formula	case	functional	M_frag (atomic spheres) at 122.8 fs [Bohr magnetons]	M_frag (atomic spheres) at 157.3 fs [Bohr magnetons]	M_frag (atomic spheres) at 196.3 fs [Bohr magnetons]	M_frag (atomic spheres) at 236.8 fs [Bohr magnetons]	M_frag (atomic spheres) at 282.94 fs [Bohr magnetons]
rearranged form of bare monoclinic HfO2(001), then modified (added HCl: 2.8 per nm²)	recoil ejection of HfCl from the surface, kick along the outward normal to the group HfCl as a whole, which has 5 Hf-O bonds to the surface and whose Hf lies 2.05 Å below the highest atom, 1.06 nm² cell at 0 K, one trajectory after a recoil of 17.85 eV, the departing fragment being the kicked atoms with any ligands that hung on them, less any that have broken away	r²SCAN molecular dynamics	0.00	0.00	0.00	0.00	0.00